DFT results

According to SevenNet-l3i5 (machine-learned potential), zincite (zinc monoxide) (+1.2% (0001) biaxial strain) has an energy relative to the unstrained cell of 2.245 meV/atom and a mean in-plane stress, positive in tension of 2.393 GPa.
At the WC level, ordered Mg0.5Zn0.5O (space group P4/mmm) (+1.6% (110) biaxial strain) shows an energy relative to the unstrained cell of 3.962 meV/atom and a mean in-plane stress, positive in tension of 3.988 GPa.
At the PBEsol level, β-elemental tin (space group I4_1/amd) (under biaxial strain of +2% in the (001) plane, other dimensions fixed) (remark: doubtful) shows an energy relative to the unstrained cell of 8.834 meV/atom.
According to LDA, zinc-blende BeS (space group F-43m) (+1% uniaxial strain along [110], other dimensions held) has an energy relative to the unstrained cell of 0.871 meV/atom and a uniaxial stress, positive in tension of 2.003 GPa.